{"formula": "AlTa₂Zr₂C₃", "sg": "P3m1, #156", "xc": "DFT-r2SCAN", "unit-cell edge length a [Å]": 3.218, "c [Å]": 24.79}
{"formula": "Sn₃InAg", "sg": "C2/m, #12", "case": "(001) slab, slab thickness = 11.6 Å", "xc": "DFT-HSE06", "remark": "doubtful: it includes the strain energy of another functional's geometry", "surface energy [J/m2]": 0.4}
{"formula": "perovskite GaYO₃", "sg": "Pnma, #62", "case": "(001) slab, slab thickness = 7.9 Å", "xc": "DFT-r2SCAN", "surface energy [J/m2]": 1.6}
{"formula": "Ga2Te3", "sg": "Cm", "case": "neutral Ga vacancy, 35-atom cell", "xc": "DFT-PBEsol", "average displacement of first-nearest-neighbor atoms away from the defect site [Å]": -0.243, "maximum host-atom displacement [Å]": 0.907}
{"formula": "Ni₇Pd₅", "sg": "C2/m, #12", "xc": "MEAM (force field)", "modulus of rigidity (Hill average) [GPa]": 66.03, "Young's modulus E in the Hill approximation [GPa]": 177.2, "VRH Poisson's ratio": 0.342, "longitudinal wave velocity of the polycrystalline aggregate [km s⁻¹]": 5.191, "aggregate shear-wave velocity VS [km s⁻¹]": 2.544, "ΘD (elastic) [K]": 363.8}
{"formula": "Hf4TiC5", "sg": "I4/m", "case": "(100) surface, 7.2 Å film", "xc": "SG4", "density of states within about 0.2 eV of the Fermi energy [states/eV per atom]": 0.123}
{"formula": "PdCs₂Se₂", "sg": "Immm, #71", "xc": "DFT-r2SCAN", "B0 [GPa]": 28}
{"formula": "Cd₅ZnNiMn", "sg": "Amm2, #38", "xc": "DFT-PBEsol", "remark": "doubtful: the cell and its end members may not have kept one structure", "ΔE_mix vs. P4/mmm MnNiZn₆ and P4/mmm MnNiCd₆ [meV per atom]": 24.11}
{"formula": "Au₇Pd", "sg": "Fm-3m, #225", "case": "substitutional Ag impurity at the Au site (next to 12 Au), 3.57% Ag-doped", "xc": "DFT (LDA)", "remark": "doubtful: the k-mesh, or the interpolation on it, may be too coarse", "density of states within about 0.4 eV of the Fermi energy [states/eV per atom]": 0.294}
{"formula": "Ti2Ni2Sn", "sg": "P42/mnm", "case": "(100) surface, 10.1 Å film", "xc": "DFT (LDA)", "density of states within about 0.2 eV of the Fermi energy [states/eV per atom]": 0.809}
{"formula": "HfZrIr2Ni2", "sg": "Pm", "xc": "AM05", "density of states within about 0.4 eV of the Fermi energy [states/eV per atom]": 0.758}
{"formula": "IGZO (InGaZnO₄)", "sg": "R3m, #160", "xc": "HSEsol", "computed maximum gap around the Fermi energy [eV]": 2.851, "computed occupied-unoccupied gap [eV]": 2.851, "expt.": "InGaZnO4 (R-3m): band gap = 3.5 eV (single crystal)"}
{"formula": "Fe₃MnSi₄", "sg": "R3, #146", "case": "substitutional Ga impurity at the Si site (next to 6 Fe, 1 Mn and 6 Si), 1 of 16 replaced", "xc": "v2-sregTM", "density of states within about 0.4 eV of the Fermi energy [states/eV per atom]": 0.669, "electron spin polarization in an energy window around EF [%]": -27.91, "net spin magnetic moment per cell [μB]": 4.958, "highest spin moment of any atom [μB]": 0.970}
{"formula": "magnesium boron nitride (Mg₃BN₃)", "sg": "P4/mmm, #123", "case": "(110) slab, slab thickness = 10.9 Å", "xc": "DFT-PBEsol", "computed lowest direct band-gap energy E_dir [eV]": 0.761}
{"formula": "Ta₅Ti₅Si₆", "sg": "Amm2, #38", "case": "neutral Ti vacancy (8-fold site), 32-atom cell, μi = μi(pure element)", "xc": "DFT-PBEsol", "defect formation enthalpy ΔHf [eV]": 2.7}
{"formula": "Ru₃WTa₄", "sg": "I4/mmm, #139", "xc": "r2SCAN+D3(BJ)-ATM", "density of states within about 0.4 eV of the Fermi energy [states/eV per atom]": 0.806}
{"formula": "Sc4Ru2NiGa", "sg": "R-3m", "case": "Pb substituting for Ga, 1 in 4", "xc": "DFT-r2SCAN", "unit-cell edge length a [Å]": 4.572, "c [Å]": 22.47, "mean dopant-site bond length (CN = 14) [Å]": 3.055, "per-atom volume change ΔV/V0 [%]": 1.776}
{"formula": "Y6P3TeSe2", "sg": "P-1", "case": "Cl substituting for P (site 2 of 2), 1 in 9", "xc": "MS0", "remark": "doubtful: it includes the strain energy of another functional's geometry", "substitutional energy [eV]": 1.2}
{"formula": "HfSeHBr", "sg": "R3m, #160", "xc": "MACE-MPA-0+D3(BJ) (machine-learned potential)", "modulus of rigidity (Hill average) [GPa]": 28.35, "Young's modulus E in the Hill approximation [GPa]": 72.03, "second-order elastic constant C11 [GPa]": 166.0, "second-order elastic constant C12 [GPa]": 59.65, "second-order elastic constant C13 [GPa]": 3.89, "second-order elastic constant C33 [GPa]": 69.61}
{"formula": "Bi₂ZnBa₂", "sg": "C2/c, #15", "xc": "DFT (LDA)", "computed occupied-unoccupied gap [eV]": 0.076}
{"formula": "Ag3AuS2", "sg": "Ibam", "case": "(010) surface, 19.0 Å film", "xc": "HSE12+SOC", "computed E_gap [eV]": 2.1}
{"formula": "Pt₄VTa₃", "sg": "Fmm2, #42", "xc": "DFT-r2SCAN", "computed E_gap [eV]": 0.0}
{"formula": "Al₁₂Cr", "sg": "Im-3, #204", "case": "(001) slab, slab thickness = 7.5 Å", "xc": "rVV10", "work function φ [eV]": 4.1}
{"formula": "RhPtLaGe₂", "sg": "P4/nmm, #129", "case": "(100) slab, slab thickness = 4.3 Å", "xc": "r2SCAN+SOC", "work function φ [eV]": 3.9}
{"formula": "Ti2PtSe6", "sg": "P-31m", "xc": "vdW-DF2", "heat of formation [eV/atom]": -0.8}
{"formula": "AsP₅", "case": "isolated sheet", "xc": "DFT-HSE06", "remark": "doubtful", "E_vac − E_VBM [eV]": 5.5}
{"formula": "CoSc₄", "sg": "I4/m, #87", "case": "(101) slab, slab thickness = 5.9 Å", "xc": "PET-OMat-S (machine-learned potential)", "surface energy [J/m2]": 0.9}
{"formula": "ZrHfLaKO₆", "sg": "Cm, #8", "xc": "DFT (LDA)", "remark": "doubtful: it includes the strain energy of another functional's geometry", "heat of formation [eV/atom]": -3.4}
{"formula": "Bi₂MnSr", "sg": "C2, #5", "case": "neutral Bi vacancy (8-fold site), 32-atom supercell", "xc": "DFT-HSE06", "highest spin moment of any atom [μB]": 4.265}
{"formula": "Al₂SrH₂", "sg": "P-3m1, #164", "case": "(11-20) slab, slab thickness = 13.5 Å", "xc": "DFT (LDA)", "density of states within about 0.2 eV of the Fermi energy [states/eV per atom]": 0.298}
{"formula": "Ra₂TeH₂", "sg": "I4/mmm, #139", "case": "(101) slab, slab thickness = 8.5 Å", "xc": "DFT-r2SCAN", "E_vac − E_VBM [eV]": 2.9}
{"formula": "SrMg5", "sg": "P6/mmm", "xc": "DFT-PBEsol", "density of states within about 0.4 eV of the Fermi energy [states/eV per atom]": 0.550}